Nb₂TiC₃ (#71) was studied in PET-OMat-S (machine-learned potential), where its formation enthalpy equals -0.67 eV/atom. ThAl₂Pt (#63) was studied in r²SCAN+SOC, where its formation enthalpy equals -0.89 eV/atom. HfWO₅ (#51) was studied in rVV10 (remark: doubtful: it includes the strain energy of another functional's geometry), where its formation enthalpy equals -2.83 eV/atom. BiSbTe₃ (#10) was studied in optB88-vdW (remark: doubtful: it includes the strain energy of another functional's geometry), where its formation enthalpy equals -0.16 eV/atom. Zn₅Se₂Te₃ (#160) was studied in GGA-PBE, where its formation enthalpy equals -0.54 eV/atom. Within GGA-PBE, Ga₂AlAs₂Sb (#44) is found to have a formation enthalpy of -0.28 eV/atom. Sn₃SSe₅ (#8) was studied in r²SCAN+rVV10 (remark: doubtful: it includes the strain energy of another functional's geometry), where its formation enthalpy equals -0.46 eV/atom. A sheet of BiTeI (P3m1) (1 layer) was studied in DFT-LDA, where its formation enthalpy equals -0.45 eV/atom.